DFT results

Calculations on MoNiGe4 (R-3m) with GGA-PBEsol yield an E_form of 0.02 eV/atom.

Calculations on WTiO4 (Cmmm) with LAK (remark: doubtful: it includes the strain energy of another functional's geometry) yield an E_form of -2.68 eV/atom.

With PBE+U, we obtain for intermetallic EuLa4Zn2Bi (I4/mcm) an E_form of -0.42 eV/atom.

Calculations on vanadium ruthenium tantalum oxide (VRu2TaO8) (Cmm2) with LAK (remark: doubtful: it includes the strain energy of another functional's geometry) yield an E_form of -2.19 eV/atom.